{"formula": "atomic H on the Rh(111) surface", "case": "the most weakly bound atom of an adsorbed layer of 14.2 H atoms/nm² (8 per cell), with the others left on the surface, most stable site", "xc": "rev-vdW-DF2", "vertical offset of H above the highest atoms of the clean substrate [angstrom]": 1.01, "distance between H and the closest Rh atom [angstrom]": 1.84, "shortest distance from this hydrogen atom to another hydrogen atom of the layer [angstrom]": 2.70, "Bader charge of the hydrogen atom [e]": -0.12}
{"formula": "gas-phase reaction TiCl3(OtBu) → TiCl3(OH) + Me2C=CH2", "xc": "transition-state theory on PBE0-D3(BJ)", "remark": "not checked against measurements", "log10 of the first-order rate coefficient at the high-pressure limit, in s⁻¹, at 200 °C": -4.5, "log10 of the first-order rate coefficient at the high-pressure limit, in s⁻¹, at 300 °C": -1.3, "log10 of the first-order rate coefficient at the high-pressure limit, in s⁻¹, at 400 °C": 1.0}
{"formula": "am-Ga₂O₃", "case": "O atom (bonded to 3 Ga at 1.81 to 1.97 Å), pristine, quenched model 2", "xc": "LAK on r2SCAN geometries", "remark": "such values missed their lab check; a learned potential made the glass", "¹⁷O quadrupole coupling constant (C_Q) [MHz]": 4.92}
{"formula": "monoclinic ZrO2", "sg": "P21/c", "case": "Os on Zr's site, net spin 2 μB at charge +2 and 3 μB at charge +1", "xc": "HISS", "remark": "a lower electronic state was found; such values missed their lab check", "emission bandwidth at 0 K for electron capture by a center of charge +2 [eV]": 0.60}
{"formula": "bare α-quartz SiO2(0001), closed by siloxane bridges", "case": "band of the Si-N stretch of N bonded to two C and two Si (mixed with the N-C stretch of CH2 bonded to C and N; one mode per cell) at the reacting site after the step Hf(NEtMe)4 → Hf(NEtMe)3* + NEtMe*, 1.4 nm² supercell", "xc": "r2SCAN+rVV10", "remark": "such values missed their lab check in r2SCAN+rVV10; the product may have lower forms; less sure, as it couples to atoms that were held", "ω_harm [cm⁻¹]": 766}
{"formula": "gaseous Si(tBu)Cl2⁻", "case": "singlet, anion of: (tert-butyl)dichlorosilicon", "xc": "ωB97X-D3(BJ)", "r(Si-C) (center to ligand) [angstrom]": 1.963, "r(Si-Cl) (center to ligand) [angstrom]": 2.214, "angle between the Si–C and Si–Cl bonds [deg]": 97, "angle Cl-Si-Cl [deg]": 98}
{"formula": "Co(CO)₃(NO)* + O* -> Co(CO)₂(NO)* + CO₂* on Co (0001)", "xc": "harmonic transition-state theory on rev-vdW-DF2", "remark": "this method missed its lab check on barriers; only an estimate, as no saddle converged", "log10 k_b (s⁻¹ per site, unit coverages) at 300 °C": 6.0}
{"formula": "LaAlO₃ in non-crystalline form", "case": "reaction La-O + H2O → La-OH + H-O of one molecule with one La-O bond, at one typical 2.5 Å bond of the attacked LaO8 unit, leaving-group O attached to 1 Al and 3 La, its other bonds at 92°, 98° and 104° to this one", "xc": "r2SCAN on r2SCAN+rVV10 geometries", "remark": "barely checked against measurements; a learned potential made the glass; other bonds change too; probably about 0.2 eV too low, to judge by coupled cluster on molecules; the search is unsure in glasses with a metal; includes the molecule's move from another atom, where it may react more easily; the attacked bond doesn't fully break; a higher saddle may lie on the way", "E_act with respect to the molecule's most favorable state next to the bond [eV]": 0.93}
{"formula": "Cl-covered Si(001)-2×1, strained by −3.0% in its plane", "case": "reaction GeH4(g) + Cl* → H* + GeH3Cl(g) (exchange with a surface group; the two bonds swap partners) at a surface Si atom, 2.22 nm² cell", "xc": "transition-state theory on rev-vdW-DF2//r2SCAN+rVV10", "remark": "not checked against measurements", "log10 of the rate in s⁻¹ per unoccupied site for gas-phase reactant at 1 Torr crossing the barrier at 400 °C": -8.7, "log10 of the rate in s⁻¹ per unoccupied site for gas-phase reactant at 1 Torr crossing the barrier at 600 °C": -6.0, "log10 of the rate in s⁻¹ per unoccupied site for gas-phase reactant at 1 Torr crossing the barrier at 800 °C": -4.2, "log10 of the rate in s⁻¹ per unoccupied site for gas-phase reactant at 1 Torr crossing the barrier at 1000 °C": -3.0}
{"formula": "amorphous InGaZnO_x (In/Ga/Zn molar ratio 3/1/1)", "case": "O atom (neighbours Ga at 1.88 Å (which has 5 O), Zn at 1.98 Å (4 O), In at 2.22 Å (4 O), In at 2.49 Å (6 O); 3.49 Å from the defect) at an O vacancy (charge +1; the missing O was bonded to 4 In; nearest metals In at 2.2 Å, In at 2.2 Å, In at 2.3 Å, In at 2.3 Å and Ga at 3.8 Å)", "xc": "LAK on r2SCAN geometries", "remark": "not checked against measurements; a learned potential made the glass; it may ionize in a larger cell; this form is never the stable one in HSE06", "A_iso(¹⁷O) [MHz]": -33.9, "¹⁷O hyperfine principal value (smallest in magnitude) [MHz]": -26.3, "intermediate-magnitude principal value of the ¹⁷O hyperfine tensor [MHz]": -26.5, "¹⁷O hyperfine coupling A_zz (largest-magnitude principal value) [MHz]": -48.9}
{"formula": "gas-phase abstraction Ru(dmbd)(CO)3 + CH3 → Ru(CH3C(CH2)C(CH2)CH2)(CO)3 + CH4", "case": "dmbd: 2,3-dimethylbutadiene", "xc": "ωB97X-D3(BJ)", "entropy of the doublet transition state relative to the separated reactants at 298 K and 1 bar [J/(mol K)]": -140.1, "change in zero-point energy on going from the free reactants to the doublet transition state [kJ/mol]": -2.5}
{"formula": "gaseous NC4H8⁺", "case": "singlet, rearranged, cation of: the neutral radical of the pyrrolidino ligand", "xc": "ωB97X-D3(BJ)", "energy of zero-point vibrations [eV]": 3.271}
{"formula": "amorphous InGaZnO4", "case": "O atom (bonded to 2 In, 1 Ga and 1 Zn at 1.93 to 2.22 Å), defect-free, quenched sample 8", "xc": "r²SCAN", "remark": "such values missed their lab check; a learned potential made the glass", "¹⁷O quadrupole coupling constant (C_Q) [MHz]": -2.94, "electric field gradient asymmetry parameter": 0.59}
{"formula": "hexagonal ZnO (P63mc) with Zr substituting for 6.25% of the Zn atoms (2.6×10²¹ cm⁻³)", "case": "neutral dopants on a regular lattice, r2SCAN cell of the dopant-free crystal, SOC off", "xc": "HSE06 on r2SCAN geometries", "remark": "this method missed its lab check", "calculated E_g(doped) − E_g(undoped), taken between host-like band edges [eV]": -0.527}
{"formula": "CdSe", "sg": "P6₃mc", "case": "(0001) I3 (T2) stacking fault", "xc": "LDA on r2SCAN geometries", "change in electron potential energy across the fault in the direction of the cation face [eV]": -0.037}
{"formula": "MgCl₂(101̄4) slab", "case": "reaction Mg* + 2 Cl* + 2 Hhfac(g) → Mg vacancy + Mg(hfac)2(g) + 2 HCl(g) at a top Mg atom (originally bonded to 5 Cl), surface unit cell of 1.56 nm²", "xc": "RPBE//r2SCAN+rVV10", "remark": "r2SCAN+rVV10 missed its lab check on which materials etch", "net reaction energy per atom removed [eV]": 0.84}